When the dissociation of adsorbed SiFN(CH3)2 into adsorbed N(CH3)2 and SiF on Si-terminated hexagonal MoSi2(10-11) is calculated with harmonic transition-state theory on rev-vdW-DF2 (remark: this method missed its lab check on barriers; no saddle was found on the path), the log₁₀ of the forward rate constant kf (s⁻¹) at 200 °C is 8.1, the log₁₀ of the forward rate constant kf (s⁻¹) at 300 °C is 9.2, the log₁₀ of the forward rate constant kf (s⁻¹) at 400 °C is 10.0 and the log10 of the backward rate constant in site⁻¹ s⁻¹ at 300 °C and unit coverages is 9.0.
We ran r2SCAN on an O atom (bonded to 2 In and 1 Ga; 2.73 Å from the defect) at an O vacancy (charge +2; the missing O was bonded to 1 In, 1 Ga and 1 Zn; nearest metals In at 2.3 Å, Zn at 2.4 Å, Ga at 2.8 Å, In at 3.1 Å and Ga at 3.4 Å) in amorphous InGaZnO4 with a low mass density of 5.24 g cm⁻³ (remark: not checked against measurements; a learned potential made the glass; without the cell's charged background, about 0.2 eV higher per unit of positive charge; with the core hole its sign may differ) and found that its initial-state O 1s binding energy relative to the average for oxygen in the defect-free film is 0.52 eV and its defect-induced initial-state shift in the O 1s binding energy of the same atom is 0.73 eV.
We ran PBEsol on r2SCAN geometries on Ru in solid solution in CuAl2 in I4/mcm (rich limits set by the pure elements or spontaneous vacancies, ignoring other compounds) (remark: the same calculation in r2SCAN missed its lab check; this route is in doubt) and found that its equilibrium Ea for Al-vacancy-assisted diffusion from the ground-state site, Cu-rich is 2.89 eV and its equilibrium activation energy for diffusion by the Al vacancy mechanism, relative to its most stable site (Al-rich limit) is 3.93 eV.
When Zn(C2H4NO2)(H2O)4+ + C2H4NO2- = Zn(C2H4NO2)2(H2O)2 + 2 H2O (in aqueous solution) (ligand, in any protonation state: glycinate) is calculated with ωB97M-V/SMD//B3LYP-D4 with 12 explicit outer waters (remark: this method missed its lab check; the method's mean absolute error on like measurements is 1.8 log units), the log stability constant (log₁₀ K) at 25 °C is 4.3 and the standard reaction Gibbs energy at 25 °C is -24.4 kJ/mol.
We ran r2SCAN with HSE06 band edges on the point defect Li_Hf in HfO2 in Pca21 (remark: a charge may not be stable; the host's gap may be too narrow; the carriers probably lie mostly on the host's atoms) and found that its transition level ε(+/0) measured from the VBM is 0.82 eV, its transition level ε(+/0) measured down from the CBM is 5.27 eV, its transition level ε(0/−) measured from the VBM is 0.98 eV and its transition level ε(0/−) measured down from the CBM is 5.10 eV.
When the third transition state in the aqueous oxidation of the Ge-Si bond of Ge(SiH3)2F-SiH3 (a cluster model of SiGe) by HO2⁻ (3 further explicit waters, etchant at 1 mol/L, multistep oxidation; at this point: Ge-O forms and O-O breaks) is calculated with B3LYP-D4/C-PCM, the internuclear distance of the scissile Ge–Si bond to the leaving group is 4.696 angstrom, the absolute value of the imaginary frequency is 406 cm-1, the d(Ge–O) of the forming bond is 2.663 angstrom and the angle θ between the incipient bond and the bond to the leaving group (LG) is 25 °.
We ran HSE06 on the (Al_C + V_C) complex in diamond (C) (in its lowest form at each charge) and found that its defect level E(0/-1) − Ev, hydrostatic strain with ΔV/V₀ = -1.5% is 1.346 eV, its defect level E(0/-1) − Ev, hydrostatic strain with ΔV/V₀ = +1.5% is 1.352 eV, its (0/-1) transition level above the valence band maximum under -2% biaxial (001) in-plane strain, for the lowest-energy orientation is 1.333 eV, its (0/-1) transition level above the valence band maximum under +2% biaxial (001) in-plane strain, for the lowest-energy orientation is 1.221 eV, its (0/-1) charge transition level above the VBM at -1% strain under uniaxial stress along [110], most favorable defect orientation is 1.277 eV and its (0/-1) charge transition level above the VBM at +1% strain under uniaxial stress along [110], most favorable defect orientation is 1.308 eV.
We ran scalar-relativistic r2SCAN on an isolated neutral N–Ba atom pair (lowest electronic state found, classical scattering by the repulsive part of the potential, Ba striking N at rest, by laboratory energy) (remark: not checked against measurements) and found that its nuclear stopping cross-section Sn(E) at E = 1080 eV is 556 eV Å², its nuclear stopping cross-section Sn(E) at E = 3241 eV is 995 eV Å², its nuclear stopping cross-section Sn(E) at E = 10804 eV is 1580 eV Å² and its nuclear stopping cross-section Sn(E) at E = 32413 eV is 2140 eV Å².
When gaseous AlH2Cl⁺ (doublet, cation of: chlorodihydridoaluminium) is calculated with ωB97X-D3(BJ), the Hirshfeld atomic charge of Al is 0.84 e, the lowest Hirshfeld partial charge on any H atom is -0.03 e, the maximum H partial atomic charge (Hirshfeld) is 0.19 e, the Hirshfeld atomic charge of Cl is -0.01 e, the Al Hirshfeld spin population is 0.17 and the lowest Hirshfeld spin population on a single H atom is 0.06.
When interstitial Ga in diamond cubic Si in Fd-3m (in its lowest form at each charge) is calculated with DD-r2SCAN, the relaxation volume in charge state +1 with the Fermi level at the valence band maximum is 14.2 Å^3, the relaxation volume at charge +1, Fermi level at the bottom of the conduction band is 11.5 Å^3, the rate of change of the formation energy with equibiaxial tensile strain in (001), charge +1, Fermi level at the top of the valence band is -111 meV/% and the dE_f/dε (uniaxial stress ∥ [110], tensile ε > 0, q = +1, EF = E_VBM) is -52 meV/%.
We ran RPBE on Mo in Im-3m (under a constant hydrostatic tension of 2 GPa, in tension along [111], other stresses relaxed, stress and strain counted from the hydrostatic state) and found that its true stress at 15% tensile strain is 22.5 GPa, its true stress at 17.5% tensile strain is 24.9 GPa and its true stress at 20% tensile strain is 26.8 GPa.
When the aqueous reaction H2SO4 + In(OH)2(OIn(OH)2(H2O))(H2O) → S(O)2(OH)(OIn(OH)2(H2O)) + In(OH)3(H2O) (undissociated molecules at 1 mol/L in pure water, no explicit solvent) is calculated with LC-ωPBE-D3(BJ)/SMD//B3LYP-D4 (remark: checked against only a few measurements), the Gibbs free energy of reaction at 25 °C is -56.5 kJ/mol.
We ran PBEsol on the band of the wag of SiH2 bonded to Cl and O (mixed with the scissor of SiH2 bonded to Cl and O; bend of OH bonded to two Al; one mode per cell) at the reacting site after the step O-H* + SiH2Cl2 → O-SiH2Cl* + HCl on OH-terminated α-Al2O3(0001) with 15.3 bridging OH nm⁻² (1.4 nm² cell) (remark: such values missed their lab check in r2SCAN+rVV10; the product may have lower forms) and found that its band position (harmonic approximation) is 877 cm-1.
We ran r2SCAN+rVV10//rev-vdW-DF2 on the reaction TaCp(CO)2* → Ta(CO)2* + (Cp)* on Al-terminated Al3Ta(110) (remark: the same calculation in rev-vdW-DF2 missed its lab check; a much lower path may exist; DFT didn't follow the whole path) and found that its energy barrier for the surface reaction from the adsorbed initial state is 2.18 eV.
We ran r2SCAN+rVV10 on (cyclopentadienyl)trimethoxohafnium adsorbed on a full inhibitor layer of (dimethylamino)trimethylsilane (bound by SiMe3(NMe2) + H* → SiC3H9* + C2H7N; 2.8 per nm²) on amorphous SiO2 with 4.1 OH per nm² (1.45 nm² cell) (remark: one patch of a glass that a learned potential made; the slab has a lower form) and found that its nearest-neighbor distance from the molecule's Hf to inhibitor H is 3.30 angstrom, its Hf height of the precursor above the pristine layer's top heavy atom is 1.0 angstrom and its total Bader charge of the adsorbed molecule is -0.01 e.
When the EI fragmentation SiCl2(OH)2 + e⁻ → [OH]⁺ + SiCl2(OH) + 2e⁻ (gas phase) is calculated with PBE0-D3(BJ)//ωB97X-D3(BJ) (remark: not checked against measurements), the thermochemical reaction threshold ΔE(0 K) is 18.37 eV.